Simulation summary

compound; symmetry; functional; result
Fr2VTeSe2; C2/m; r2SCAN+rVV10; "conduction-band density-of-states effective mass 4.3 m_0; NC (300 K) 2.3e+20 cm⁻³; energy of the next same-spin conduction band above the lowest conduction band 0.02 eV; mh* 8.5 m_0; density-of-states mass md* for holes 7.6 m_0; 300 K effective density of valence-band states NV 5.2e+20 cm⁻³"
Pd5 Sn1 Ti1; P4/mmm; r2SCAN; "Ti 3d orbital occupancy per atom 2.6; Ti 3d-band center vs. EF (occupied states) -3.03 eV; Pd 4d orbital occupancy per atom 9.3; Pd 4d-band center vs. EF (occupied states) -3.61 eV; Sn 5s orbital occupancy per atom 1.4; Sn 5s-band center vs. EF (occupied states) -8.24 eV"